When CF₃ adsorbed on Si(100)-(2×1) with one OH and one H per dimer, all OH on the same side of the row (coverage 0.85 per nm², intact) is calculated with r2SCAN+rVV10 (remark: at best metastable, as a reacted form is lower in r2SCAN+rVV10; a bond of the surface opens), the vacuum level shift on adsorption is 0.21 eV and the magnitude of the adsorbate's Hirshfeld spin moment is 0.05 μB.